Calculated properties

Crystal; Space group; Theory; Result
BaMgAl; I4/mmm; DFT (PBEsol); "elastic constant C33 35.16 GPa; elastic constant C44 10.84 GPa; Poisson's ratio (Hill average) 0.261; longitudinal speed of sound in a polycrystal 3.704 km/s; transverse speed of sound in a polycrystal 2.108 km/s; elastic Debye temperature 222.6 K"
Zr2N2O; I4/mmm; DFT-LDA; "elastic constant C33 284.9 GPa; elastic constant C44 17.25 GPa; Poisson's ratio (Hill average) 0.389; longitudinal speed of sound in a polycrystal 7.028 km/s; transverse speed of sound in a polycrystal 2.993 km/s; elastic Debye temperature 390.1 K"
W3Si4; No. 139; HSE06 hybrid DFT; "elastic constant C33 525.7 GPa; elastic constant C44 234.9 GPa; Poisson's ratio (Hill average) 0.191; longitudinal speed of sound in a polycrystal 6.718 km/s; transverse speed of sound in a polycrystal 4.154 km/s; elastic Debye temperature 570.3 K"
ordered Ta0.5Nb0.5C; No. 160; DFT (PBEsol); "elastic constant C33 676.5 GPa; elastic constant C44 217.8 GPa; Drude plasma energy (mean over directions) 1.548 eV; Drude plasma energy (in the basal plane) 1.762 eV; Drude plasma energy (along c) 0.988 eV; resistivity times mean free path, ρλ (mean over directions) 88.96 10⁻¹⁶ Ω m²"
LuZr2N3; I4/mmm; DFT (PBEsol); "elastic constant C33 512.0 GPa; elastic constant C44 149.0 GPa; Drude plasma energy (mean over directions) 6.708 eV; Drude plasma energy (in the basal plane) 7.250 eV; Drude plasma energy (along c) 5.463 eV; resistivity times mean free path, ρλ (mean over directions) 10.21 10⁻¹⁶ Ω m²"
InAsO4; I41/a; DFT-LDA; "elastic constant C33 196.2 GPa; elastic constant C44 41.38 GPa; Poisson's ratio (Hill average) 0.354; longitudinal speed of sound in a polycrystal 6.177 km/s; transverse speed of sound in a polycrystal 2.939 km/s; elastic Debye temperature 448.6 K"
BaMgNF; No. 129; DFT (PBEsol); "elastic constant C33 123.6 GPa; elastic constant C44 5.85 GPa; Poisson's ratio (Hill average) 0.346"
Ca3Sc4O9; No. 146; DFT (PBEsol); "elastic constant C33 287.0 GPa; elastic constant C44 38.95 GPa; Poisson's ratio (Hill average) 0.313; longitudinal speed of sound in a polycrystal 7.864 km/s; transverse speed of sound in a polycrystal 4.104 km/s; elastic Debye temperature 585.5 K"